First-principles data

Ni8Cs9O17 (P-1, #2)
functional: r²SCAN
remark: the magnetic order is undecided
maximum local magnetic moment: 0.67 μ_B
saturation magnetization: 0.12 T

Al5PdLu3 (P-62m, #189)
functional: r²SCAN
magnetization M: 0.00 μB per atom